Calculated properties

crystal; functional; remark; result
Ag(110)/KLaS2(10-14), coincidence cell 3; r2SCAN+rVV10 with HSE06 band edges; this method failed a lab check: a barrier's change between two metals on one substrate; "electron barrier 0.857 eV; hole barrier 2.59 eV"
Fd-3m LaNi2(111) on P6/mmm TiB2(0001); r2SCAN+rVV10; -; "work of separation 4.68 J/m²; shortest distance across 2.17 Å; contact potential -2.88 eV"